Calculated properties

Within BEEF-vdW, a substitutional Se impurity at the O site (Se_{O}) (site 3 of 3) in Ca6O5F in C2/m (1 in every 15 substituted) is found to have a density of states within about 0.4 eV of the Fermi level of 0.216 states/eV per atom. Within r2SCAN, the (10-10) facet of Mg2ScPd2 in P-3m1 (film thickness 11.7 Å) is found to have a surface energy of 1.28 J/m2. Within HSEsol, a neutral missing Te atom (V_{Te}) in HfTiSe2Te2 in P-3m1 (supercell of 54 atoms) is found to have a density of states within about 0.4 eV of the Fermi level of 0.380 states/eV per atom. Pb2TeO5 in P-1 was studied in HSE06, where its lattice constant a equals 5.887 Å, its lattice constant b equals 7.455 Å and its lattice constant c equals 7.711 Å. The (100) surface of SrLaNiO4 in I4mm (9.5 Å film) was studied in MACE-MPA-0 (machine-learned potential), where its surface energy equals 1.09 J/m2. The (001) facet of AuCu3In in Imma (film thickness 12.7 Å) was studied in HSE06, where its work function equals 4.19 eV. Within optPBE-vdW, a substitutional Si impurity at the Ge site (Si_{Ge}) in CuIrGeS4 in Imma (1 in every 4 substituted) is found to have a computed widest gap near the Fermi level of 0.662 eV and a computed gap between filled and empty levels of 0.662 eV. Within PBEsol, the (11-20) facet of α-iron sesquioxide (film thickness 7.0 Å) (remark: doubtful: the cells may be in different spin or electronic states, so their differences needn't come from the stated change) is found to have a surface energy of 1.36 J/m2. Experimentally, Fe2O3 (R-3c) has a mean surface energy of 1.35 J/m² (300 K). Bi4Al3GaO12 in P2 was studied in r2SCAN, where its hole mass (harmonic mean over directions) equals 1.228 m_e and its energy of mixing from BiGaO3 and BiAlO3 in the Pcca structure equals 1.888 meV/atom. BeHg4Se5 in I-4 was studied in r2SCAN+SOC, where its energy of formation equals -0.39 eV/atom. Within r2SCAN, LaCoB2 in Cc is found to have a mean distance from B to its nearest neighbour of 1.658 Å. Within HSE03, the (100) facet of Ba2CdB2O6 in C2/m (film thickness 4.2 Å) is found to have a computed band gap of 3.20 eV.